DFT results

PBEsol run on MoP4 (space group C2/c, No. 15), (001)-oriented surface, film 8.1 angstroms in thickness finished: electronic DOS in a window of about ±0.2 eV centered on the Fermi energy = 0.373 states/eV per atom
r2SCAN run on SnPb2Mg3Se6 (space group C2/m), (010) surface, 12.4 Å film finished: calculated bandgap = 1.2 eV